Calculated properties

hexagonal Al₃Ir (P6₃/mmc, no. 194), Al-Ir divacancy by RPBE + transition-state theory with r2SCAN vibrations (remark: the same calculation in r2SCAN missed its lab check on diffusion in compounds; a lower path may exist; may not be converged with the cell's size; the crystal distorts easily, so it may depend on the cell) => log10 of the defect diffusion coefficient along the c axis in cm²/s at 300 °C -25.9
calcium-doped ZrO₂ in the polar Pca2_1 phase, Ca on 3.12% of cation sites with compensating V_O on 1.56% of O sites, (111) film, biaxial strain ε = +2%, one quasi-random cation arrangement in a Zr₃₁CaO₆₃ cell by r2SCAN+rVV10 => effective coordination of Ca atoms 6.0, mean bond distance of Ca to its bonded neighbours 2.319 angstrom, effective coordination of Zr atoms 6.5, mean bond distance of Zr to its bonded neighbours 2.150 angstrom, effective coordination of O atoms 3.3, mean bond distance of O to its bonded neighbours 2.153 angstrom
Si₄₀C₄₄H₆₀ model of a-SiC:H at 42 at% H, reaction Si-H + HF → Si-F + H2 of one molecule with one Si-H bond, arithmetic mean across 3 typical bonds by r2SCAN on r2SCAN+rVV10 geometries (remark: barely checked against measurements; the glass is a bond-switching model; probably about 0.2 eV too low, to judge by coupled cluster on molecules) => TS energy (relative to the isolated molecule and bare glass) 1.48 eV, activation energy Ea from the lowest-energy pre-reaction state at the bond 1.72 eV
adsorbate-free Cu(111) surface, ordered monolayer of the alkyne C20H38 (R-C≡CH → RCC* + ½ H2, R = octadecyl), packing density 3.64 molecules/nm², 1 per supercell by r2SCAN+rVV10 on rev-vdW-DF2 geometries (remark: not checked against measurements) => monolayer formation energy per molecule from the uncoated substrate and the vapor (negative values favorable) -2.48 eV, φ (uncoated substrate) 4.95 eV
single cobalt adatom at the B-type step edge, with its triangular microfacet, on rhodium (111) by transition-state theory on r2SCAN+rVV10 with PBEsol's prefactor (remark: this method missed its lab check on barriers; the slab's magnetism may be an artefact) => hopping rate per path along the step edge, at its foot, at 25 °C 110000 s⁻¹, hopping rate per path along the step edge, at its foot, at 100 °C 3.1e+06 s⁻¹, hopping rate per path along the step edge, at its foot, at 250 °C 1.4e+08 s⁻¹, hopping rate per path along the step edge, at its foot, at 400 °C 1.2e+09 s⁻¹
monoclinic B₄C (Cm, no. 8), Co interstitial, chemical potentials referenced to the elemental phases by rev-vdW-DF2 with HSE06 band edges (remark: a lower state may be missing; not checked against measurements) => defect formation energy with EF halfway between the VBM and CBM 3.10 eV, defect charge state q (EF at midgap) 0.00 e
Mo(C₆H₆)₂(NH₃) on Mo/N-terminated β-Mo₂N(001) by rev-vdW-DF2 => Bader charge on the adsorbate (net) -1.24 e, adsorbate-induced work function change, one adsorbate per 1.62 nm² -0.96 eV, top harmonic vibrational frequency of the adsorbed species 3426 cm^-1
F-terminated Si(100)-(2×1), one F per dimer atom, etch step (*Si)2(*SiF)Si• + PF5(g) → (*Si)2(*SiF)SiF + PF4(g) (the dangling bond taking F from PF5), cell area 1.18 nm² by RPBE//r2SCAN+rVV10 (remark: not checked against measurements; its electronic state is in doubt) => reaction energy before product desorption, relative to the separated reactants 1.11 eV
the gas-phase reaction Ti(OMe)4 + H2S → Ti(OMe)3(SH) + MeOH by transition-state theory on ωB97M-V//PBE0-D3(BJ) (remark: not checked against measurements; the saddle lies below the separated products; the barrier from the reactants' complex may be much higher) => log10(k_obs/s⁻¹) under pseudo-first-order conditions, 100 Pa co-reactant, 200 °C -1.9, log10(k_obs/s⁻¹) under pseudo-first-order conditions, 100 Pa co-reactant, 300 °C -1.1, log10(k_obs/s⁻¹) under pseudo-first-order conditions, 100 Pa co-reactant, 400 °C -0.6
the gas-phase dissociation Pd(OH)2 → Pd(OH) + OH by r2SCAN-D4//ωB97X-D3(BJ) (remark: not checked against measurements) => BDE at 0 K 2.87 eV
oxidation of the Ge–Si bond in the SiGe cluster model Ge(SiH₃)₃-SiH₃ by HO₂⁻ in water, stepwise oxidative pathway, 1 M etchant, 3 added explicit waters by LC-ωPBE-D3(BJ)/SMD//B3LYP-D4 (remark: this method missed its lab check; the vibrations don't confirm a saddle) => Gibbs energy of activation Δ‡G for TS1 measured from the isolated reactants (formation of the Si-O bond, 25 °C) 38.4 kJ mol⁻¹
aqueous cleavage of the Ge-S bond of Ge(OH)3-SGeH3 (a cluster model of sulfur-passivated germanium) by acid hydrolysis with H3O⁺, microsolvated by 3 extra waters, 1 mol/L etchant, associative route by ωB97M-V/C-PCM//B3LYP-D4 (remark: this method missed its lab check; probably too high, as the hydronium must stay beside the bond) => Gibbs free energy barrier at 25 °C (largest rise from the reactants or any preceding minimum) 104.2 kJ mol⁻¹, log₁₀(k_TST/s⁻¹) per bond (25 °C, [etchant] = 1 M) -5.5
gas-phase protolysis Al(CH3CH(CH3)O)(CH3)2 + HCOOH → Al(CH3CH(CH3)O)(HCOO)(CH3) + CH4 by transition-state theory with Eckart tunneling on ωB97M-V//ωB97X-D3(BJ) (remark: this method missed its lab check on rates; overstated, as the saddle lies below the reactants) => log10 k at 100 °C (high-pressure limit, k in cm³ molecule⁻¹ s⁻¹) -9.4, log10 k at 200 °C (high-pressure limit, k in cm³ molecule⁻¹ s⁻¹) -9.7, log10 k at 300 °C (high-pressure limit, k in cm³ molecule⁻¹ s⁻¹) -10.6, log10 k at 400 °C (high-pressure limit, k in cm³ molecule⁻¹ s⁻¹) -11.3
CCH₂CH₂C* on Ir(211) by rev-vdW-DF2 => d(C_ads–Ir_surf), shortest 1.93 angstrom, longest C–C bond in the adsorbed species 1.55 angstrom, longest intra-adsorbate C-H bond length 1.11 angstrom
the gas-phase reaction Al(iPr-amd)Cl2 → Al(iPr-amd)Cl + Cl, iPr-amd: N,N'-diisopropylacetamidinate by rev-vdW-DF2//PBE0-D3(BJ) (remark: not checked against measurements) => ΔH_rxn at 298 K 500.5 kJ mol⁻¹
La in place of Hf paired with a vacancy of O at the 180° domain wall on (010) in polar orthorhombic (Pca21) HfO2, with the tetragonal pattern kept and the polar layers in register, charge +1, defect at (0, 0, 0) and (0.25, -0.25, -0.25) of the non-polar parent's cell, 3-fold O site, one defect per 53 Å² of wall by HSE06 on r2SCAN+rVV10 geometries (remark: not checked against measurements; the defect's form is only metastable; uncorrected for its images' field, which can attract the wall; the defect changes its form as the wall passes) => abs(E_domain 1 − E_domain 2) of the defect 0.359 eV